Relaxed structures from a DFT study of these cases:
- P on Si's site with added H near the interface of HfO2/SiO2 on Si(001)
- P on Si's site near the interface of HfO2/SiO2 on Si(001)

They can include metastable forms and reference structures, such as a clean host or a free molecule. Learned potentials proposed many of the starting structures, and made any amorphous part.

A periodic cell (H5Hf33O130PSi121, charge +2), relaxed in r2SCAN:
290
Lattice="10.8885 0 0 0 10.8885 0 1.0762 -0.3654 37.9438" pbc="T T T"
O 2.851 2.732 0.175
O 8.322 8.112 0.23
Si 9.467 9.263 0.229
Si 4.034 3.852 0.253
Si 2.011 7.037 0.332
Si 1.587 1.73 0.388
Si 4.112 9.386 0.389
Si 7.518 1.794 0.525
Si 7.205 6.96 0.466
Si 9.192 3.579 0.572
Si 0.251 8.137 1.537
Si 2.832 0.047 1.602
Si 5.682 2.773 1.643
Si 8.485 0.018 1.703
Si 3.031 5.457 1.712
Si 5.637 8.187 1.731
Si 0.097 2.759 1.846
Si 8.314 5.371 1.788
Si 4.273 1.374 2.955
Si 1.562 4.152 3.048
Si 9.786 6.787 2.976
Si 1.532 9.527 2.981
Si 7.036 9.568 3.024
Si 6.927 4.096 3.145
Si 4.341 6.8 3.11
Si 9.78 1.29 3.18
Si 5.631 0.023 4.378
Si 2.929 2.73 4.371
Si 8.348 2.699 4.444
Si 0.213 5.48 4.436
Si 2.915 8.183 4.382
Si 8.403 8.158 4.364
Si 5.641 5.453 4.534
Si 0.254 10.827 4.489
Si 1.599 1.369 5.777
Si 6.975 1.357 5.778
Si 4.242 4.071 5.798
Si 9.73 4.088 5.767
Si 1.564 6.842 5.77
Si 7.049 6.834 5.794
Si 4.282 9.541 5.751
Si 9.727 9.493 5.788
Si 8.354 -0.013 7.123
Si 0.208 2.722 7.136
Si 2.901 5.465 7.138
Si 5.656 8.188 7.142
Si 2.944 0.007 7.154
Si 5.628 2.715 7.151
Si 8.389 5.442 7.163
Si 11.088 8.152 7.162
Si 4.3 1.36 8.526
Si 9.703 1.359 8.477
Si 1.548 4.112 8.493
Si 6.991 4.082 8.492
Si 4.282 6.809 8.486
Si 9.728 6.809 8.535
Si 1.557 9.527 8.492
Si 7.013 9.544 8.517
Si 11.045 -0.026 9.836
Si 2.942 2.768 9.832
Si 5.674 0.007 9.905
Si 8.329 2.7 9.861
Si 5.645 5.449 9.86
Si 11.08 5.439 9.897
Si 2.937 8.179 9.857
Si 8.355 8.168 9.893
Si 1.546 1.378 11.077
Si 4.301 4.108 11.242
Si 9.658 4.08 11.203
Si 1.562 6.833 11.21
Si 6.952 6.826 11.247
Si 4.326 9.509 11.231
Si 7.002 1.367 11.31
Si 9.687 9.538 11.274
Si 2.95 0.087 12.418
Si 11.041 2.652 12.439
Si 2.943 5.497 12.562
Si 8.324 5.477 12.59
Si 11.102 8.182 12.6
Si 8.299 -0.053 12.712
Si 5.64 2.749 12.676
Si 5.624 8.14 12.693
Si 1.512 4.046 13.692
Si 1.658 9.616 13.769
Si 4.255 1.324 13.942
Si 9.766 1.313 13.915
Si 9.729 6.812 13.943
Si 7.027 4.109 14.049
Si 6.956 9.473 14.172
Si 4.058 6.815 14.266
Si 2.594 2.529 15.074
Si 10.944 5.184 15.095
Si 0.53 0.195 15.191
Si 8.747 2.938 15.228
P 5.859 5.74 15.302
H 3.191 6.121 15.326
Si 3.276 8.887 15.302
Si 5.105 10.466 15.295
Si 8.231 7.847 15.462
O 1.536 1.407 15.616
O 9.852 4.072 15.671
O 7.025 6.712 15.713
H 0.832 5.823 16.175
O 3.051 3.35 16.39
O 8.225 2.133 16.537
O 11.144 10.267 16.578
H 5.42 0.03 16.678
O 5.199 5.395 16.677
O 2.463 8.736 16.731
O 8.842 8.047 16.962
Si 1.228 9.405 17.584
O 6.521 3.545 17.798
Si 7.891 2.696 18.031
Si 2.599 3.4 17.953
O 10.02 5.906 17.983
O 1.085 4.01 18.069
Si 5.375 4.62 18.129
Si 9.753 7.488 18.219
O 11.177 8.255 18.208
O 9.252 3.461 18.494
O 2.694 1.918 18.558
O 3.867 4.234 18.577
Si 10.515 4.502 18.67
O 1.892 10.311 18.73
O 7.409 1.528 18.998
O 6.009 5.559 19.264
Si 2.064 0.815 19.557
O 8.975 7.738 19.632
O 0.582 1.378 19.916
O 6.681 10.076 19.985
O 10.738 4.762 20.227
Si 7.545 0.547 20.274
O 9.154 0.299 20.387
Si 6.41 5.205 20.812
O 2.95 0.611 20.877
Si 10.39 1.075 21.061
O 7.847 4.534 21.064
Si 9.194 8.011 21.231
Hf 5.997 8.827 21.341
O 5.284 4.182 21.409
O 6.4 6.685 21.485
O 10.377 8.971 21.547
O 3.254 5.773 21.65
O 7.113 1.198 21.672
O 4.143 8.245 21.844
O 10.018 2.446 21.912
Hf 9.725 4.488 21.852
O 9.321 6.6 22.075
O 1.548 7.712 22.136
O 7.867 8.598 22.067
O 2.866 3.156 22.161
Si 3.895 4.386 22.188
O 11.027 0.298 22.33
Si 3.014 7.204 22.355
O 5.371 10.311 22.585
Hf 3.164 1.053 22.805
O 11.304 4.839 23.143
Hf 0.691 9.248 23.111
Hf 7.588 6.668 23.341
O 2.579 9.971 23.28
Hf 6.583 0.861 23.561
O 4.915 1.986 23.595
O 1.591 1.83 23.724
O 3.845 4.626 23.841
O 6.476 5.035 23.803
O 8.867 4.882 23.941
Hf 10.435 1.553 23.967
O 8.409 1.999 24.017
O 3.35 7.233 24.031
O 5.878 7.645 24.012
Hf 4.427 9.218 24.134
Hf 1.853 3.844 24.172
O 11.466 7.84 24.648
Hf 10.436 6.046 24.739
O 10.638 10.611 24.727
O 8.738 7.469 24.789
O 6.219 10.158 24.897
O 3.716 0.354 25.048
Hf 7.504 3.626 25.007
Hf 5.042 5.946 24.972
O 11.002 3.094 25.252
O 1.385 5.494 25.467
O 6.584 1.683 25.56
Hf 4.547 2.219 25.734
O 2.719 3.026 25.893
O 5.59 4.032 25.913
Hf 2.157 7.332 26.003
O 3.716 8.788 26.03
O 6.703 6.285 26.308
O 3.764 6.04 26.498
O 8.603 9.78 26.521
O 9.791 6.002 26.609
Hf 6.817 -0.241 26.765
O 1.453 0.79 26.842
Hf 8.298 7.599 26.786
Hf 10.52 10.434 26.782
O 7.995 3.768 26.9
O 1.277 9.13 26.861
Hf 3.015 10.488 26.902
O 9.923 1.467 27.02
Hf 0.935 2.729 27.15
O 4.688 0.893 27.352
O 6.502 8.813 27.556
Hf 6.506 4.925 27.879
O 9.97 7.95 28.022
O 1.941 6.911 28.063
O 7.267 1.135 28.196
O 10.386 3.92 28.203
O 2.24 3.796 28.314
Hf 8.872 2.502 28.369
O 4.904 3.661 28.426
Hf 3.372 5.48 28.478
O 8.018 6.179 28.542
Hf 9.95 5.861 28.746
O 5.219 6.388 28.84
O 2.765 9.726 28.858
O 10.617 10.342 28.866
Hf 0.831 8.52 28.967
Hf 5.595 1.884 29.194
O 0.921 1.873 29.345
O 7.292 3.476 29.397
Hf 5.767 8.326 29.383
O 5.403 10.477 29.648
O 3.729 1.509 29.9
O 11.065 6.944 30.114
Hf 2.355 2.972 30.191
O 9.27 1.887 30.27
O 2.908 5.119 30.373
O 7.379 8.201 30.369
Hf 3.602 10.362 30.508
Hf 10.894 0.497 30.574
O 9.529 4.669 30.743
O 4.401 8.469 30.887
O 0.922 9.369 30.877
O 5.851 2.5 31.234
Hf 7.923 3.246 31.38
O 1.94 0.864 31.603
O 1.054 3.698 31.646
Si 7.706 8.411 31.935
Si 10.575 4.51 31.953
O 3.5 3.386 32.066
O 7.071 4.928 32.078
Hf 11.157 7.87 32.115
O 9.167 7.854 32.213
O 9.879 0.094 32.271
O 2.389 7.218 32.255
O 7.452 9.96 32.305
Hf 2.511 5.191 32.437
Si 4.827 2.6 32.5
O 7.81 1.719 32.641
O 11.23 5.82 32.621
O 3.211 9.842 32.697
O 6.497 7.595 32.758
Si 8.405 0.251 32.906
O 4.254 1.127 32.902
O 4.719 5.946 32.941
Hf 4.054 7.958 32.939
Si 2.743 0.478 32.984
O 9.767 3.594 33.066
Si 6.368 5.942 33.081
O 5.435 3.318 33.84
O 11.205 8.712 33.925
O 1.921 0.778 34.312
O 2.426 5.191 34.413
O 8.263 0.062 34.538
O 7.177 5.837 34.505
Si 9.98 3.439 34.714
O 3.415 7.618 34.818
O 11.502 2.886 35.084
O 8.793 2.511 35.274
O 9.634 4.909 35.29
O 9.257 7.463 35.259
Si 10.759 8.127 35.342
Si 1.949 1.958 35.424
O 3.483 2.536 35.354
Si 5.108 2.792 35.353
Si 2.44 6.451 35.413
Si 7.809 1.242 35.533
O 6.196 1.573 35.529
Si 8.481 6.054 35.451
O 11.828 6.983 35.756
O 5.432 3.799 36.612
O 10.799 9.218 36.596
O 1.851 1.268 36.903
O 2.874 5.873 36.89
O 8.145 0.77 37.047
O 7.862 5.987 36.966
H 5.84 9.591 37.128
H 10.781 3.663 37.209
O 4.101 7.885 37.885

A periodic cell (H5Hf33O130PSi121, charge +2), relaxed in r2SCAN:
290
Lattice="10.8885 0 0 0 10.8885 0 1.0762 -0.3654 37.9438" pbc="T T T"
O 2.851 2.725 0.18
O 8.322 8.101 0.236
Si 9.464 9.254 0.232
Si 4.033 3.846 0.256
Si 2.008 7.026 0.331
Si 1.586 1.723 0.388
Si 4.11 9.377 0.39
Si 7.516 1.784 0.525
Si 7.203 6.95 0.468
Si 9.19 3.568 0.574
Si 0.248 8.126 1.538
Si 2.829 0.037 1.604
Si 5.68 2.762 1.645
Si 8.482 0.008 1.705
Si 3.025 5.448 1.717
Si 5.633 8.179 1.734
Si 8.312 5.361 1.791
Si 0.094 2.748 1.851
Si 4.271 1.363 2.955
Si 9.787 6.773 2.977
Si 1.53 9.514 2.983
Si 7.037 9.554 3.026
Si 1.562 4.137 3.052
Si 6.927 4.082 3.148
Si 4.34 6.789 3.113
Si 9.779 1.277 3.184
Si 5.63 0.011 4.378
Si 2.928 2.715 4.379
Si 0.209 5.466 4.439
Si 8.403 8.144 4.369
Si 2.91 8.172 4.391
Si 8.346 2.685 4.452
Si 5.641 5.443 4.53
Si 0.253 10.812 4.492
Si 1.601 1.348 5.783
Si 6.976 1.335 5.782
Si 4.248 4.06 5.798
Si 9.732 4.07 5.774
Si 1.563 6.821 5.778
Si 7.055 6.811 5.795
Si 4.285 9.528 5.753
Si 9.732 9.473 5.793
Si 8.353 -0.038 7.131
Si 0.208 2.701 7.141
Si 5.632 2.705 7.149
Si 2.904 5.444 7.143
Si 5.659 8.168 7.138
Si 2.947 -0.008 7.167
Si 8.39 5.428 7.175
Si 11.087 8.131 7.175
Si 4.312 1.349 8.528
Si 9.707 1.336 8.478
Si 1.547 4.092 8.5
Si 6.995 4.059 8.501
Si 4.289 6.79 8.485
Si 1.565 9.502 8.504
Si 7.019 9.505 8.515
Si 9.738 6.782 8.555
Si 11.039 -0.053 9.841
Si 2.937 2.751 9.843
Si 5.691 -0.008 9.884
Si 8.347 2.688 9.867
Si 5.641 5.43 9.867
Si 11.093 5.415 9.917
Si 8.352 8.126 9.921
Si 2.946 8.151 9.869
Si 1.549 1.34 11.078
Si 9.645 4.079 11.232
Si 1.591 6.796 11.245
Si 4.348 9.499 11.207
Si 7.034 1.33 11.284
Si 4.309 4.078 11.254
Si 6.972 6.758 11.269
Si 9.698 9.5 11.287
Si 2.941 0.04 12.418
Si 11.056 2.639 12.441
Si 5.643 2.684 12.618
Si 2.979 5.477 12.636
Si 11.096 8.131 12.611
Si 8.326 -0.063 12.717
Si 8.263 5.368 12.68
Si 5.69 8.166 12.654
Si 1.519 4.021 13.72
Si 1.663 9.557 13.767
Si 4.258 1.282 13.907
Si 9.801 1.294 13.924
Si 9.7 6.76 13.936
Si 4.247 6.937 14.081
Si 6.987 9.475 14.184
Si 6.8 3.869 14.322
Si 2.622 2.499 15.075
Si 10.952 5.176 15.107
Si 0.562 0.158 15.188
Si 8.789 2.901 15.278
P 5.821 5.775 15.316
Si 3.271 8.786 15.292
Si 5.088 10.417 15.271
H 6.001 3.07 15.365
Si 8.237 7.827 15.461
O 1.578 1.361 15.611
O 9.883 4.052 15.695
O 7.006 6.723 15.734
H 0.869 5.818 16.166
O 3.059 3.334 16.389
O 8.297 2.115 16.614
O 11.179 10.229 16.573
H 5.379 -0.016 16.659
O 5.101 5.495 16.688
O 2.474 8.655 16.734
O 8.859 8.039 16.956
Si 1.258 9.369 17.585
O 6.608 3.689 17.768
Si 2.625 3.384 17.957
O 10.043 5.904 17.978
Si 7.913 2.754 18.065
O 1.119 4.014 18.093
Si 5.381 4.679 18.112
Si 9.762 7.483 18.219
O 11.187 8.247 18.23
O 9.292 3.471 18.55
O 2.708 1.9 18.556
O 3.904 4.202 18.575
Si 10.552 4.518 18.691
O 1.935 10.289 18.715
O 7.338 1.638 19.048
O 5.97 5.622 19.269
Si 2.079 0.793 19.551
O 8.969 7.734 19.625
O 0.592 1.348 19.901
O 6.661 10.127 19.977
O 10.772 4.813 20.244
O 9.135 0.346 20.338
Si 7.523 0.598 20.274
Si 6.402 5.244 20.803
O 2.955 0.604 20.879
Si 10.379 1.09 21.037
O 7.845 4.578 21.037
Si 9.192 8.028 21.221
Hf 5.995 8.864 21.332
O 5.292 4.21 21.409
O 6.396 6.718 21.49
O 10.381 8.987 21.518
O 3.255 5.792 21.644
O 7.124 1.213 21.696
Hf 9.721 4.511 21.84
O 4.145 8.268 21.849
O 10.017 2.469 21.882
O 9.319 6.626 22.08
O 1.549 7.732 22.127
O 7.866 8.628 22.051
O 2.877 3.169 22.154
Si 3.898 4.405 22.182
O 10.988 0.309 22.32
Si 3.013 7.222 22.35
O 5.364 10.336 22.587
Hf 3.171 1.067 22.803
O 11.298 4.851 23.138
Hf 0.683 9.264 23.098
Hf 7.582 6.69 23.338
O 2.568 9.99 23.278
Hf 6.582 0.876 23.576
O 4.918 2.006 23.603
O 1.584 1.843 23.701
O 3.841 4.645 23.835
O 6.473 5.055 23.8
O 8.862 4.899 23.932
Hf 10.429 1.569 23.951
O 8.408 2.023 24.016
O 3.344 7.249 24.027
O 5.875 7.663 24.02
Hf 4.421 9.232 24.13
Hf 1.851 3.857 24.162
O 11.461 7.857 24.636
Hf 10.431 6.063 24.73
O 10.635 10.632 24.722
O 8.733 7.487 24.788
O 6.214 10.169 24.902
O 3.714 0.368 25.044
Hf 7.502 3.646 25.005
Hf 5.039 5.961 24.971
O 11.003 3.104 25.244
O 1.381 5.509 25.457
O 6.586 1.697 25.567
Hf 4.547 2.233 25.738
O 2.716 3.037 25.883
O 5.587 4.047 25.908
Hf 2.15 7.346 25.995
O 3.711 8.8 26.026
O 6.7 6.295 26.308
O 3.757 6.054 26.494
O 8.6 9.793 26.522
O 9.789 6.015 26.602
Hf 6.813 -0.232 26.77
O 1.452 0.803 26.839
Hf 8.294 7.611 26.784
Hf 10.517 10.45 26.775
O 7.993 3.78 26.9
O 1.27 9.142 26.857
Hf 3.012 10.499 26.898
O 9.922 1.482 27.021
Hf 0.93 2.741 27.141
O 4.687 0.898 27.351
O 6.501 8.82 27.557
Hf 6.502 4.934 27.877
O 9.964 7.958 28.022
O 1.932 6.92 28.057
O 7.266 1.144 28.199
O 10.385 3.932 28.199
O 2.239 3.804 28.308
Hf 8.87 2.515 28.369
O 4.902 3.663 28.418
Hf 3.364 5.492 28.472
O 8.015 6.187 28.541
Hf 9.947 5.872 28.742
O 5.213 6.394 28.837
O 2.761 9.734 28.854
O 10.615 10.353 28.861
Hf 0.826 8.531 28.963
Hf 5.593 1.893 29.193
O 0.918 1.883 29.343
O 7.288 3.486 29.397
Hf 5.763 8.331 29.382
O 5.399 10.481 29.644
O 3.727 1.516 29.898
O 11.062 6.954 30.112
Hf 2.353 2.98 30.186
O 9.268 1.896 30.269
O 2.904 5.127 30.367
O 7.375 8.203 30.369
Hf 3.598 10.368 30.505
Hf 10.892 0.506 30.57
O 9.526 4.675 30.742
O 4.398 8.474 30.886
O 0.919 9.377 30.874
O 5.85 2.506 31.234
Hf 7.921 3.253 31.379
O 1.938 0.871 31.601
O 1.054 3.705 31.643
Si 7.703 8.417 31.934
Si 10.573 4.516 31.951
O 3.499 3.395 32.062
O 7.07 4.934 32.078
Hf 11.154 7.878 32.112
O 9.164 7.862 32.213
O 9.877 0.1 32.267
O 2.387 7.226 32.255
O 7.448 9.967 32.3
Hf 2.508 5.198 32.432
Si 4.824 2.608 32.499
O 7.808 1.726 32.64
O 11.228 5.827 32.619
O 3.209 9.848 32.696
O 6.496 7.602 32.761
Si 8.403 0.257 32.902
O 4.25 1.135 32.902
O 4.717 5.953 32.939
Hf 4.051 7.965 32.939
Si 2.74 0.484 32.981
O 9.768 3.598 33.066
Si 6.366 5.949 33.081
O 5.432 3.323 33.841
O 11.201 8.714 33.926
O 1.919 0.781 34.311
O 2.423 5.193 34.409
O 8.261 0.064 34.533
O 7.173 5.84 34.506
Si 9.979 3.441 34.714
O 3.413 7.62 34.818
O 11.501 2.888 35.087
O 8.794 2.511 35.274
O 9.632 4.909 35.291
O 9.254 7.463 35.261
Si 10.757 8.126 35.342
Si 1.948 1.96 35.424
O 3.482 2.537 35.357
Si 5.107 2.794 35.352
Si 2.438 6.451 35.411
Si 7.809 1.242 35.531
O 6.197 1.576 35.527
Si 8.478 6.055 35.451
O 11.826 6.983 35.755
O 5.43 3.797 36.616
O 10.794 9.214 36.599
O 1.851 1.267 36.903
O 2.871 5.868 36.887
O 8.144 0.765 37.044
O 7.859 5.983 36.967
H 5.835 9.584 37.128
H 10.779 3.653 37.212
O 4.102 7.872 37.891

A periodic cell (H5Hf33O130PSi121, charge +2), relaxed in r2SCAN:
290
Lattice="10.8885 0 0 0 10.8885 0 1.0762 -0.3654 37.9438" pbc="T T T"
O 2.817 2.759 0.152
O 8.273 8.147 0.199
Si 9.433 9.286 0.226
Si 4.007 3.873 0.254
Si 1.971 7.057 0.341
Si 1.558 1.753 0.386
Si 4.061 9.41 0.37
Si 7.486 1.818 0.529
Si 7.168 6.987 0.457
Si 9.15 3.603 0.564
Si 0.205 8.159 1.505
Si 2.787 0.071 1.575
Si 5.644 2.796 1.616
Si 8.455 0.043 1.678
Si 3.002 5.483 1.691
Si 5.59 8.215 1.694
Si 0.061 2.786 1.818
Si 8.271 5.403 1.762
Si 4.229 1.398 2.931
Si 1.52 4.183 3.026
Si 9.742 6.815 2.958
Si 1.486 9.551 2.956
Si 6.988 9.599 2.993
Si 6.885 4.126 3.121
Si 4.304 6.833 3.092
Si 9.741 1.322 3.16
Si 5.579 0.046 4.335
Si 2.88 2.757 4.326
Si 2.864 8.212 4.345
Si 8.352 8.191 4.314
Si 8.301 2.729 4.401
Si 0.171 5.511 4.398
Si 0.211 -0.032 4.452
Si 5.603 5.493 4.497
Si 1.556 1.397 5.743
Si 6.924 1.385 5.731
Si 4.195 4.105 5.749
Si 9.683 4.118 5.73
Si 1.517 6.87 5.74
Si 9.677 9.519 5.743
Si 4.231 9.569 5.718
Si 7.013 6.87 5.763
Si 2.89 0.038 7.115
Si 8.299 0.015 7.057
Si 11.042 2.748 7.083
Si 5.579 2.755 7.081
Si 2.853 5.488 7.086
Si 8.356 5.49 7.119
Si 5.598 8.215 7.095
Si 11.033 8.183 7.113
Si 9.649 1.376 8.416
Si 1.49 4.143 8.445
Si 6.939 4.127 8.421
Si 4.222 6.833 8.445
Si 4.251 1.41 8.467
Si 9.707 6.838 8.515
Si 1.492 9.555 8.451
Si 6.972 9.568 8.457
Si 5.613 0.042 9.808
Si 10.97 -0.005 9.786
Si 2.866 2.792 9.776
Si 8.292 2.764 9.76
Si 5.598 5.48 9.799
Si 2.852 8.187 9.804
Si 8.314 8.207 9.84
Si 11.065 5.477 9.879
Si 1.466 1.401 11.024
Si 9.637 4.087 11.143
Si 4.244 9.55 11.114
Si 6.995 1.402 11.178
Si 4.21 4.178 11.182
Si 6.921 6.851 11.175
Si 1.539 6.855 11.26
Si 9.63 9.562 11.252
Si 2.819 0.039 12.323
Si 5.38 2.564 12.41
Si 11.012 2.693 12.412
Si 8.305 5.496 12.498
Si 5.593 8.235 12.542
Si 8.255 0.057 12.626
Si 11.01 8.193 12.612
Si 2.969 5.545 12.659
H 6.051 3.431 13.721
Si 1.485 4.081 13.699
Si 1.603 9.587 13.768
Si 4.062 1.3 13.854
Si 9.743 1.348 13.889
Si 9.674 6.74 13.96
Si 6.746 9.71 13.975
Si 4.325 6.984 14.098
Si 7.218 4.377 14.251
Si 2.517 2.544 15.057
Si 10.962 5.193 15.123
Si 0.489 0.195 15.175
O 7.64 8.979 15.162
Si 4.936 10.519 15.22
Si 8.829 2.939 15.308
Si 3.219 8.804 15.285
P 6.138 6.087 15.392
O 1.463 1.431 15.625
Si 8.169 7.526 15.605
O 9.942 4.052 15.771
H 0.859 5.897 16.157
O 3.121 3.291 16.355
H 5.346 0.123 16.563
O 8.296 2.104 16.585
O 11.1 10.256 16.555
O 2.39 8.669 16.706
O 5.43 5.699 16.766
O 8.675 7.601 17.125
Si 1.175 9.389 17.567
O 6.701 3.677 17.743
Si 2.745 3.349 17.943
Si 7.976 2.705 18.078
O 1.232 3.943 18.11
Si 5.528 4.721 18.113
O 10.21 5.797 18.098
O 11.082 8.262 18.174
Si 9.772 7.328 18.326
O 9.386 3.368 18.55
O 4.027 4.229 18.467
O 2.835 1.877 18.576
O 1.874 10.306 18.685
Si 10.67 4.384 18.761
O 7.384 1.586 19.045
O 6.09 5.585 19.329
Si 2.128 0.786 19.554
O 9.011 7.606 19.727
O 0.666 1.397 19.928
O 6.759 10.066 20.002
O 9.219 0.341 20.332
Si 7.599 0.553 20.287
O 10.871 4.638 20.317
O 3.001 0.54 20.872
Si 6.478 5.191 20.87
Si 10.456 1.073 21.061
O 7.918 4.514 21.08
Si 9.246 7.968 21.306
O 5.344 4.162 21.432
Hf 6.061 8.815 21.366
O 6.475 6.666 21.547
O 10.426 8.95 21.545
O 7.191 1.166 21.706
O 3.303 5.741 21.658
O 4.207 8.206 21.812
O 10.065 2.417 21.942
Hf 9.779 4.455 21.91
O 2.93 3.114 22.149
O 1.609 7.697 22.123
O 7.924 8.579 22.12
Si 3.943 4.354 22.2
O 9.393 6.574 22.165
O 11.079 0.271 22.321
Si 3.073 7.181 22.352
O 5.422 10.286 22.602
Hf 3.217 1.025 22.806
Hf 0.749 9.222 23.114
O 11.355 4.817 23.178
O 2.636 9.941 23.28
Hf 7.63 6.652 23.407
Hf 6.636 0.834 23.592
O 4.965 1.953 23.605
O 1.643 1.802 23.725
O 6.519 5.008 23.819
O 3.883 4.592 23.852
Hf 10.484 1.519 23.982
O 8.458 1.972 24.044
O 8.912 4.851 23.986
O 3.402 7.213 24.027
O 5.92 7.628 24.05
Hf 1.897 3.814 24.201
Hf 4.472 9.201 24.165
O 11.523 7.815 24.646
O 10.683 10.576 24.73
Hf 10.479 6.031 24.768
O 8.793 7.463 24.83
O 6.259 10.137 24.92
Hf 7.542 3.598 25.034
Hf 5.077 5.916 24.989
O 3.755 0.327 25.054
O 11.05 3.057 25.264
O 1.428 5.468 25.493
O 6.624 1.66 25.58
Hf 4.585 2.191 25.747
O 2.76 2.998 25.913
O 5.623 4.005 25.924
Hf 2.197 7.31 26.023
O 3.751 8.767 26.047
O 6.746 6.256 26.313
O 3.803 6.022 26.51
O 8.632 9.766 26.543
O 9.839 5.985 26.635
O 1.483 0.767 26.844
Hf 8.332 7.585 26.821
Hf 10.551 10.413 26.797
Hf 6.847 10.628 26.797
O 8.03 3.75 26.921
O 1.308 9.107 26.871
Hf 3.042 10.468 26.92
O 9.95 1.446 27.031
Hf 0.965 2.704 27.176
O 4.719 0.871 27.361
O 6.529 8.79 27.57
Hf 6.54 4.908 27.899
O 9.998 7.937 28.043
O 1.984 6.898 28.077
O 7.296 1.118 28.217
O 10.418 3.899 28.216
O 2.27 3.777 28.326
Hf 8.905 2.481 28.39
O 4.934 3.648 28.435
Hf 3.407 5.457 28.498
O 8.049 6.165 28.555
Hf 9.982 5.838 28.77
O 5.252 6.369 28.852
O 2.79 9.718 28.871
O 10.648 10.327 28.872
Hf 0.862 8.502 28.984
Hf 5.62 1.873 29.212
O 0.943 1.853 29.342
O 7.32 3.46 29.407
Hf 5.781 8.312 29.398
O 5.429 10.468 29.658
O 3.75 1.5 29.902
O 11.102 6.923 30.122
Hf 2.369 2.956 30.208
O 9.301 1.878 30.285
O 2.929 5.102 30.382
O 7.397 8.189 30.372
Hf 3.628 10.356 30.523
Hf 10.915 0.479 30.59
O 9.547 4.667 30.737
O 4.413 8.459 30.892
O 0.934 9.356 30.889
O 5.862 2.499 31.24
Hf 7.94 3.24 31.398
O 1.956 0.858 31.602
O 1.061 3.687 31.65
Si 7.719 8.393 31.942
Si 10.585 4.504 31.955
O 3.504 3.37 32.075
O 7.074 4.921 32.068
Hf 11.17 7.86 32.133
O 9.179 7.829 32.21
O 9.889 0.08 32.278
O 2.399 7.208 32.26
O 7.468 9.941 32.311
Si 4.837 2.592 32.508
Hf 2.522 5.181 32.454
O 7.815 1.7 32.632
O 11.241 5.81 32.63
O 3.218 9.834 32.699
O 6.501 7.582 32.754
Si 8.414 0.236 32.915
O 4.268 1.112 32.894
O 4.72 5.936 32.94
Si 2.753 0.471 32.99
Hf 4.06 7.949 32.955
O 9.754 3.592 33.054
Si 6.37 5.929 33.08
O 5.44 3.318 33.842
O 11.201 8.719 33.925
O 1.92 0.775 34.306
O 2.426 5.191 34.421
O 8.258 0.06 34.543
O 7.176 5.825 34.498
Si 9.969 3.439 34.71
O 3.412 7.611 34.819
O 11.493 2.886 35.06
O 9.249 7.465 35.24
O 3.475 2.537 35.332
O 8.776 2.514 35.255
O 9.629 4.912 35.276
Si 10.747 8.137 35.345
Si 1.94 1.961 35.418
Si 5.1 2.797 35.358
Si 8.475 6.057 35.449
Si 2.429 6.451 35.425
Si 7.797 1.243 35.535
O 6.184 1.572 35.522
O 11.816 6.989 35.743
O 5.417 3.81 36.607
O 10.78 9.232 36.586
O 1.83 1.279 36.892
O 2.849 5.877 36.899
O 8.131 0.783 37.045
O 7.846 5.996 36.954
H 5.785 9.619 37.107
H 10.732 3.675 37.193
O 4.046 7.912 37.864
